The O(i)–C(i) center in 4H-SiC (4H polytype, charge -1, Cs symmetry) was studied in RPBE at r2SCAN's lattice, where its length of the defect's C-C bond equals 1.411 Å and its oxygen–carbon bond distance in the defect center equals 1.427 Å.